DFT results

At the LDA (VWN) level, 2H-NbS2 (space group #194) (at a pressure of 0.5 GPa) shows a density of states within about 0.2 eV of the Fermi energy of 0.880 states/eV per atom. At the DFT-r2SCAN level, CdCu3S4 (space group #99) shows a density of states within about 0.2 eV of the Fermi energy of 0.296 states/eV per atom.